Compound	Symmetry	Case	Theory	Remark	Substitution energy [eV]
Sn2S3Te	#156	germanium incorporated on the tin sublattice (next to 3 S and 3 Te), 1 in 8	mBEEF	doubtful: it includes the strain energy of another functional's geometry	0.56